intermediate in the aqueous cleavage of the Ta-N bond of TaO(OH)2-NHTaO(OH)2 (a cluster model of the oxidised surface of a nitride of Ta) by HF, 3 further explicit waters, etchant at 1 mol/L, a path on which the metal first binds the new group; at this point: with the bond whole and a new group other than water on the metal; B3LYP-D4/C-PCM; Ta-N bond distance (bond to the leaving group): 2.109 Å; new Ta–F bond length: 1.979 Å; ∠(new bond, bond to LG): 81 deg
gaseous Ta(NtBu)F2, name: (tert-butylimido)difluorotantalum; ωB97X-D3(BJ); Ta–N separation: 1.754 Å; centre-to-ligand Ta–F distance: 1.900 Å; ∠F–Ta–F: 130 deg; F–Ta–N angle: 115 deg
gaseous Ta(NtBu)Cl, name: (tert-butylimido)chlorotantalum; ωB97X-D3(BJ); Ta–N separation: 1.739 Å; Ta–Cl separation: 2.300 Å; Cl–Ta–N angle: 119 deg
gaseous Ta(NtBu)(OH)2, name: (tert-butylimido)dihydroxotantalum; ωB97X-D3(BJ); Ta–N separation: 1.767 Å; centre-to-ligand Ta–O distance: 1.920 Å; N–Ta–O angle: 118 deg; ∠O–Ta–O: 124 deg
gaseous Ta(NH2)3⁺, doublet, cation of: triamidotantalum; ωB97X-D3(BJ); centre-to-ligand Ta–N distance: 1.926 Å; ∠N–Ta–N: 120 deg
gaseous Ta(NH2)⁻, quartet, anion of: amidotantalum; ωB97X-D3(BJ); Ta–N separation: 2.014 Å
second transition state in the aqueous cleavage of the Ta-N bond of TaO(OH)2-NHTaO(OH)2 (a cluster model of the oxidised surface of a nitride of Ta) by H2O2 (keeping its O-O bond), 3 further explicit waters, etchant at 1 mol/L, a path on which the metal first binds the new group; at this point: 2 H transfers; B3LYP-D4/C-PCM; Ta-N bond distance (bond to the leaving group): 2.304 Å; imaginary frequency magnitude: 278 1/cm
protolysis reaction TaCl5(g) + HN(CH3)2(g) → Ta(N(CH3)2)Cl4(g) + HCl(g); ωB97X-D3(BJ); interatomic distance R(Ta-N) of the newly created bond in the first product: 1.90 Å; MBO of the newly formed Ta–N bond in product 1: 1.35; Hirshfeld charge q(Ta) in the first product: 0.63 e; r_H–Cl (new bond in product 2): 1.28 Å; MBO(H–Cl) for the new bond in the second product: 0.99
gaseous Ta(NtBu)(OH)3⁺, doublet, cation of: (tert-butylimido)trihydroxotantalum; ωB97X-D3(BJ); Ta–N separation: 1.884 Å; smallest tantalum–oxygen internuclear separation (central atom to ligand): 1.841 Å; max. central atom-ligand distance d(Ta-O): 1.854 Å; narrowest N–Ta–O angle: 106 deg; θ_max(N–Ta–O): 111 deg; θ_min(O–Ta–O): 108 deg
gaseous Ta(NtBu)Cl3⁻, doublet, anion of: (tert-butylimido)trichlorotantalum; ωB97X-D3(BJ); Ta–N separation: 1.773 Å; smallest tantalum–chlorine internuclear separation (central atom to ligand): 2.370 Å; max. central atom-ligand distance d(Ta-Cl): 2.411 Å; θ_min(Cl–Ta–Cl): 89 deg; largest Cl–Ta–Cl bond angle: 117 deg; narrowest Cl–Ta–N angle: 109 deg
gaseous Ta(NEt)F3; PBE0-D3(BJ); central-atom-to-ligand Ta-N distance: 1.745 Å; central-atom-to-ligand Ta-F distance: 1.872 Å; q(Ta) of the central atom, IAO: 1.86 e; q(Ta) of the central atom from Bader analysis: 2.85 e
gaseous Ta(NEt)(OtBu)3; PBE0-D3(BJ); central-atom-to-ligand Ta-N distance: 1.771 Å; central-atom-to-ligand Ta-O distance: 1.895 Å; q(Ta) of the central atom, IAO: 1.60 e; q(Ta) of the central atom from Bader analysis: 2.75 e
gaseous Ta(NMe2)4; PBE0-D3(BJ); central-atom-to-ligand Ta-N distance: 1.990 Å; q(Ta) of the central atom, IAO: 1.30 e; q(Ta) of the central atom from Bader analysis: 2.31 e
the reactant complex of the gas-phase ligand exchange Ta((CH3)3CN)(N(CH3)2)3 + AlH3 → TaH((CH3)3CN)(N(CH3)2)2 + AlH2(N(CH3)2), singlet; ωB97X-D3(BJ); interatomic distance R(Ta-N) for the bond cleaved during the reaction: 1.98 Å; MBO of the Ta–N bond that breaks in the reaction: 1.19; interatomic distance R(Al-H) for the bond cleaved during the reaction: 1.68 Å; MBO of the Al–H bond that breaks in the reaction: 0.58; distance between the Ta and H atoms that become bonded in the reaction: 2.08 Å; Mayer bond index of the Ta-H bond that the reaction creates: 0.36
gaseous Ta(NH2)2, name: diamidotantalum; ωB97X-D3(BJ); centre-to-ligand Ta–N distance: 1.951 Å; ∠N–Ta–N: 137 deg